First-principles data

Q: What does r2SCAN+rVV10 give for the etch step (*Ge)(*Si)GeF2 + HF(g) → (*Si)GeF3 + *GeH (HF breaking the Ge-Ge back bond; once the site has reacted with 1 HF) on Si0.5Ge0.5(100)-(2×1), with one H on each dimer atom (at the Ge that starts bonded to F at 1.75, F at 1.77, Si at 2.39 and Ge at 2.43 Å, whose 2.43 Å bond breaks, 1.22 nm² cell) (remark: one random arrangement of the alloy)?
A: The equilibrium length of the product's new Ge-F bond is 1.75 Å and the equilibrium length of the product's new Ge-H bond is 1.54 Å.